{"compound": "W2CO", "space_group": "Cc, No. 9", "method": "r2SCAN", "energy of formation [eV/atom]": -0.32}
{"compound": "KInP2S7", "space_group": "C2, No. 5", "method": "PET-OMat-S (machine-learned potential)", "energy of formation [eV/atom]": -0.53}
{"compound": "CoPtPdNi", "space_group": "Pmmm, No. 47", "method": "PET-OMat-S (machine-learned potential)", "energy of formation [eV/atom]": -0.02}
{"compound": "ordered InP0.375As0.625", "space_group": "Pm, No. 6", "system": "Pm ordered phase, 46% dissimilar pairs", "method": "LDA", "remark": "doubtful: it includes the strain energy of another functional's geometry", "energy of formation [eV/atom]": -0.20}
{"compound": "LiTi2Te4", "space_group": "Fd-3m, No. 227", "method": "PBEsol", "energy of formation [eV/atom]": -0.69}
{"compound": "Pd2RuCoGe2", "space_group": "P-6m2, No. 187", "method": "PBE", "remark": "doubtful: it includes the strain energy of another functional's geometry", "energy of formation [eV/atom]": -0.15}
{"compound": "RuNiSi4", "space_group": "R-3m, No. 166", "method": "LDA", "remark": "doubtful: it includes the strain energy of another functional's geometry", "energy of formation [eV/atom]": -0.39}
{"compound": "hexagonal WN", "space_group": "P-6m2, No. 187", "measured": "formation enthalpy = -24.5 kJ/mol, or -0.127 eV/atom (δ, WC-type, 298 K)", "method": "PBE", "energy of formation [eV/atom]": -0.08}
{"compound": "ordered SrZr0.5Ti0.5O3", "space_group": "P4/mmm, No. 123", "method": "PW91", "remark": "doubtful: it includes the strain energy of another functional's geometry", "energy of formation [eV/atom]": -3.38}
{"compound": "WTaS4", "space_group": "P-6m2, No. 187", "method": "optB88-vdW", "remark": "doubtful: it includes the strain energy of another functional's geometry", "energy of formation [eV/atom]": -1.15}
{"compound": "ordered Ba0.5Sr0.5Sn0.75Si1.25", "space_group": "Cm, No. 8", "method": "PBE", "energy of formation [eV/atom]": -0.36}
{"compound": "Ba2FeAs2", "space_group": "Ibam, No. 72", "method": "PBE", "energy of formation [eV/atom]": -0.79}
{"compound": "BaAl2HfO6", "space_group": "Imm2", "method": "SevenNet-0 (machine-learned potential)", "energy of formation [eV/atom]": -2.97}
{"compound": "WAl3N4", "space_group": "P-6m2, No. 187", "method": "PBEsol", "energy of formation [eV/atom]": -0.80}
{"compound": "ordered Sn0.5Si0.5O2", "space_group": "P2_1, No. 4", "method": "PBEsol", "energy of formation [eV/atom]": -2.14}
{"compound": "Sr5NiV4O14", "space_group": "P1", "method": "PBE+U", "energy of formation [eV/atom]": -2.75}
{"compound": "CaGa2Si2O8", "space_group": "P-3c1, No. 165", "method": "PBE", "energy of formation [eV/atom]": -2.53}
{"compound": "TiNbCN", "space_group": "P-6m2, No. 187", "method": "PET-MAD-S 1.6 (machine-learned potential)", "energy of formation [eV/atom]": -1.09}
{"compound": "ordered Sc0.5Al0.5N", "space_group": "R-3m, No. 166", "system": "R-3m ordered phase, 38% dissimilar pairs", "method": "PET-OMat-S (machine-learned potential)", "energy of formation [eV/atom]": -1.54}
{"compound": "Nb2TiVO8", "space_group": "Cm, No. 8", "method": "r2SCAN", "remark": "doubtful: it includes the strain energy of another functional's geometry", "energy of formation [eV/atom]": -2.87}
{"compound": "ordered TiSe0.5Te1.5", "space_group": "P2_1/m, No. 11", "method": "rev-vdW-DF2", "energy of formation [eV/atom]": -0.81}
{"compound": "PdAu4Cu3Sn4", "space_group": "C2/m, No. 12", "method": "PBEsol", "energy of formation [eV/atom]": -0.14}
{"compound": "CrRe2O9", "space_group": "P4/mmm", "method": "PBE", "energy of formation [eV/atom]": -1.61}
{"compound": "NbRu", "space_group": "R-3m, No. 166", "method": "PBE", "energy of formation [eV/atom]": 0.06}